Simulation summary

Task: estimate the r²SCAN+U result for monoclinic CsFeF3 (C2/c, monoclinic).
Answer: bulk modulus 57 GPa